Simulation summary

| Formula | Case | Functional | Remark | Classical turning point at 300 eV [Å] | Classical turning point at 1000 eV [Å] | Classical turning point at 3000 eV [Å] |
|---|---|---|---|---|---|---|
| free pair of neutral rhenium and osmium atoms | lowest electronic state found, head-on collision, by centre-of-mass energy | scalar-relativistic PBE0 | not checked against measurements | 0.989 | 0.765 | 0.581 |